First-principles data

Formula & Case & Theory & Remark & Result \\
\hline
SiO$_2$ with an amorphous structure & reaction Si-O + H2O → Si-OH + H-O of one molecule with one Si-O bond, one typical bond, r = 1.63 Å, θ(Si–O–Si) = 126°, nearest neighbors of attacked Si: 4 O, of leaving O: 2 Si & PBE0-D3(BJ) on r2SCAN+rVV10 geometries & the same calculation in r2SCAN+rVV10 missed its lab check on reaction energies; a learned potential made the glass & reaction energy ΔE referenced to the isolated molecule and the bare glass, negative if favorable 0.69 eV \\
the reaction BO* → B* + O* on Al/Ni-terminated NiAl(110) & - & RPBE//rev-vdW-DF2 & not checked against measurements & reaction energy E$_{rxn}$, non-interacting separate adsorbates 0.88 eV \\
Cl loss from TaNCl$_3$* to give TaNCl$_2$* and Cl* on the N-terminated (10-11) facet of epsilon-TaN & - & optB88-vdW//rev-vdW-DF2 & this method puts whole depositions too far uphill & reaction energy E$_{rxn}$, non-interacting separate adsorbates -0.71 eV \\
the reaction Ru(cyclo[CCH2CH2CHCHCH2CH2CH])(CH2CHCH2)2* → Ru(CH2CHCH2)2* + cyclo[CCH2CH2CHCHCH2CH2CH]* on Ru(0001) & - & optB88-vdW//rev-vdW-DF2 & this method puts whole depositions too far uphill & reaction energy E$_{rxn}$, non-interacting separate adsorbates -0.50 eV \\
the reaction SiH2* → SiH* + H* on Si-terminated CoSi2(111) & - & optB88-vdW//rev-vdW-DF2 & not checked against measurements & reaction energy E$_{rxn}$, non-interacting separate adsorbates -0.09 eV \\
Al(C$_2$H$_5$)$_3$* + CuCl* → Al(C$_2$H$_5$)$_3$Cl* + Cu* on θ-CuAl$_2$(001) (Al termination) & - & rev-vdW-DF2 & this method puts whole depositions too far uphill; the surface itself rearranges & reaction energy E$_{rxn}$, non-interacting separate adsorbates 0.08 eV \\
surface reaction SiH$_2$CH$_3$* → SiHCH$_3$* + H* on the Si-terminated MnP-type RhSi(011) surface (axes b < a < c) & - & RPBE//rev-vdW-DF2 & not checked against measurements & reaction energy E$_{rxn}$, non-interacting separate adsorbates -0.11 eV \\
a-TiO$_2$ (4.1 OH/nm²) & reaction butanal → butanal* (bound by its C and its O), surface cell area 1.46 nm² & rev-vdW-DF2//r2SCAN+rVV10 & not checked against measurements; one patch of a glass that a learned potential made & ΔE$_r$ for forming the adsorbed products from the non-interacting reactants -0.69 eV \\
surface reaction Al(CH$_3$)$_3$I* + TaI$_4$* ⟶ Al(CH$_3$)$_2$I* + Ta(CH$_3$)I$_4$* on the Al-terminated Al$_3$Ta(110) slab & - & RPBE//rev-vdW-DF2 & this method puts whole depositions too far uphill & reaction energy E$_{rxn}$, non-interacting separate adsorbates 0.65 eV \\
clean (110) surface of tungsten & reaction MoO2(acac)2 → MoO(acac)2* + O* (MoO2(acac)2 = bis(acetylacetonato)dioxomolybdenum), surface cell area 1.48 nm² & r2SCAN+rVV10 & not checked against measurements; a structure isn't fully relaxed; other bonds change too & energy of the adsorbed products relative to the separated reactants, with surface annealing -7.15 eV \\
H loss from CH$_3$C(CH)N* to give CH$_2$C(CH)N* and H* on the Si-terminated (10-11) facet of hexagonal-phase MoSi$_2$ & - & optB88-vdW//rev-vdW-DF2 & not checked against measurements & reaction energy E$_{rxn}$, non-interacting separate adsorbates 0.20 eV \\
2×1 reconstruction of the clean Si(001) surface & reaction AsH3(g) → AsH2* + H* (dissociative adsorption; AsH2 goes to the Si atom and H to the Ge atom) at neighbouring atoms of two dimers in one row (bare Si and bare Ge), 2.36 nm² supercell & r2SCAN+rVV10 & not checked against measurements; a state with two lone dangling bonds may have a lower, spin-polarized form & product energy referenced to the separated reactants -1.95 eV \\
clean (111) surface of copper & reaction BuPO3H2 → O2P(OH)Bu* + H* (by O-H scission; BuPO3H2 = butylphosphonic acid), surface cell area 1.48 nm² & optB88-vdW//r2SCAN+rVV10 & not checked against measurements & energy of the adsorbed products relative to the separated reactants, with surface annealing -1.32 eV \\
amorphous Al$_2$O$_3$ surface with 7.2 F atoms per nm² & reaction F* + MoOCl4 → MoOFCl4* (bound by one of its O in the place of that F), surface cell area 1.11 nm² & optB88-vdW//r2SCAN+rVV10 & not checked against measurements; one patch of a glass that a learned potential made; the slab has a lower form & ΔE$_r$ for forming the adsorbed products from the non-interacting reactants -0.76 eV \\
bare Mo(110) & reaction Ru(EtCp)2 → Ru(EtCp)* + EtCp* (Ru(EtCp)2 = bis(ethylcyclopentadienyl)ruthenium) at a full inhibitor layer of bis(dimethylamino)dimethylsilane (bound by SiMe2(NMe2)2 → SiC6H17N2* + ½ H2; 2.0 per nm²), 1.54 nm² cell & optB88-vdW//r2SCAN+rVV10 & not checked against measurements; the inhibitors move aside, over an unknown barrier & ΔE$_r$ for forming the adsorbed products from the non-interacting reactants -0.43 eV \\
clean silicon (001) 2×1 surface under an equibiaxial in-plane strain of −1.5% & reaction C (second layer) + Si (top layer) → C (top layer) + Si (second layer) (direct exchange between the top two layers; the two bonded atoms swap places directly, with no adatom or vacancy to help), 2.29 nm² supercell & r2SCAN+rVV10 & not checked against measurements; a bare dimer is flat rather than buckled in some state & reaction energy (ΔE$_{rxn}$) -0.32 eV; ΔE$_{rxn}$, product at the best site found -0.48 eV \\
the reaction AlH(N(CH3)2)* → AlH* + N(CH3)2* on Al/Ir-terminated IrAl(110) & - & optB88-vdW//rev-vdW-DF2 & this method puts whole depositions too far uphill; a bond is so stretched that an adsorbate may be little more than its pieces & reaction energy E$_{rxn}$, non-interacting separate adsorbates 0.82 eV \\
cyclo[C(O)CCHCHCHCCH$_2$CH$_2$]_ad → CCHCHCHCCH$_2$CH$_2$CO_ad on the (211) surface of Rh & - & r2SCAN+rVV10//rev-vdW-DF2 & not checked against measurements; the slab's lower magnetic state isn't used & reaction energy E$_{rxn}$, non-interacting separate adsorbates -0.42 eV \\
hydroxylated monoclinic ZrO2(-111), with 4.5 bridging OH per nm² & reaction SiMe3(NMe2) → SiMe3* + NMe2* (SiMe3(NMe2) = (dimethylamino)trimethylsilane), 1.33 nm² cell & HSE06-D3(BJ)//r2SCAN+rVV10 & not checked against measurements & energy of the adsorbed products relative to the separated reactants, with surface annealing -1.17 eV \\
surface reaction SiHF$_2$_ads → SiHF_ads + F_ads on single-crystal Ir(211) & - & RPBE//rev-vdW-DF2 & not checked against measurements & reaction energy E$_{rxn}$, non-interacting separate adsorbates 0.41 eV \\
a-HfO$_2$ (6.7 OH/nm²) & reaction [C11H19O2]* + HfCl4 → Cl* + [C11H19O2]HfCl3* at a full inhibitor layer of 2,2,6,6-tetramethyl-3,5-heptanedione (enol) (bound by Hthd + OH* → C11H19O2* + H2O; 1.7 per nm²), surface cell area 1.19 nm² & ωB97M-V//r2SCAN+rVV10 & not checked against measurements; in the adsorbed product the ligand only bridges to the surface; one patch of a glass that a learned potential made & ΔE$_r$ for forming the adsorbed products from the non-interacting reactants -1.49 eV \\
bare WC(0001), ending in W & reaction Hf(NMe2)4 → C8H23HfN4* + H* (by C-H scission; Hf(NMe2)4 = tetrakis(dimethylamido)hafnium), surface cell area 0.88 nm² & r2SCAN+rVV10 & not checked against measurements & ΔE$_r$ for forming the adsorbed products from the non-interacting reactants -5.48 eV \\
amorphous Si$_3$N$_4$ surface with 4.3 NH$_2$ nm⁻² and 4.3 NH nm⁻² & reaction [C2H3O2]* + Hf(NO3)4 → NO3* + [C2H3O2]Hf(NO3)3 at a full inhibitor layer of acetic acid (bound by AcOH + NH2* → C2H3O2* + NH3; 4.3 per nm²), less one molecule per cell,, surface cell area 1.16 nm² & HSE06-D3(BJ)//r2SCAN+rVV10 & not checked against measurements; its edge-sharing tetrahedra may be unusually reactive; one patch of a glass that a learned potential made; the slab has a lower form & ΔE$_r$ for forming the adsorbed products from the non-interacting reactants -0.63 eV; ΔE, separated reactants → separated products 0.08 eV \\
the reaction HCOOH* + Cl* → HCOO* + HCl* on Ni(111) & - & rev-vdW-DF2 & not checked against measurements & reaction energy E$_{rxn}$, non-interacting separate adsorbates 0.98 eV \\
dissociation of adsorbed CH$_3$Br into CH$_3$* and Br* on Si-terminated TaSi$_2$(10-12) & - & r2SCAN+rVV10//rev-vdW-DF2 & not checked against measurements & reaction energy E$_{rxn}$, non-interacting separate adsorbates -2.03 eV \\
reaction C6H6* → cyclo[CCHCHCHCHCH]* + H* on Ru/Si-terminated CsCl-type RuSi(110) & - & optB88-vdW//rev-vdW-DF2 & not checked against measurements & reaction energy E$_{rxn}$, non-interacting separate adsorbates 0.34 eV \\
bare tetragonal SrTiO3(001), TiO2-ended & etch step *Ti + *OH + HBr(g) → *Ti-Br + H2O(g) (HBr turning OH into H2O, with its Br going to Ti; once the site has reacted with 1 HBr), 1.21 nm² cell & HSE06-D3(BJ)//r2SCAN+rVV10 & not checked against measurements; the reference surface relaxed to a lower form & E$_{rxn}$, isolated reactants to isolated products -0.47 eV; reaction energy with products still adsorbed, relative to the separated reactants -1.25 eV; desorption energy of the gaseous reaction product 0.78 eV \\
cyclo[CH$_2$CH$_2$CHCHCH]* → CpH* + H* on Al-terminated RuAl(100) & - & r2SCAN+rVV10//rev-vdW-DF2 & not checked against measurements & reaction energy E$_{rxn}$, non-interacting separate adsorbates 0.32 eV \\
Si(001)-(2×1):H & reaction H* + H* → H2(g) (recombinative desorption) at neighbouring atoms of two dimers in one row (Si-H and Si-H), 2.36 nm² supercell & r2SCAN+rVV10 & not checked against measurements & reaction energy ΔE$_r$ to the isolated products 2.31 eV; reaction energy to the adsorbed products, before desorption 2.27 eV; energy cost of desorbing the gaseous product from the surface 0.04 eV \\
BPSG (Si$_{28}$B$_6$P$_4$O$_{75}$ model, Si:B:P = 14:3:2) & reaction P-O + H2O → P-OH + H-O of one molecule with one P-O bond, avg. over 3 typical bond sites & r2SCAN on r2SCAN+rVV10 geometries & the same calculation in r2SCAN+rVV10 missed its lab check on reaction energies; the glass is a bond-switching model & reaction energy ΔE referenced to the isolated molecule and the bare glass, negative if favorable -0.31 eV \\
the reaction CH3CH(CH)NC(CH3)O* + O* → CH3CH(C)NC(CH3)O* + OH* on Co(0001) & - & r2SCAN+rVV10//rev-vdW-DF2 & not checked against measurements & reaction energy E$_{rxn}$, non-interacting separate adsorbates 0.20 eV \\
surface reaction CH$_2$NH$_2$(ads) → CH$_2$NH(ads) + H(ads) on ScSi(010) with mixed Sc/Si termination (c < a < b) & - & RPBE//rev-vdW-DF2 & not checked against measurements & reaction energy E$_{rxn}$, non-interacting separate adsorbates 0.02 eV \\